First-principles data

Task: estimate the HSE result for SrLa2SnO6 (R-3, no. 148) (uniaxial strain ∥ [11-20]: -4.5%, transverse dimensions constant).
Answer: calculated E_g 5.61 eV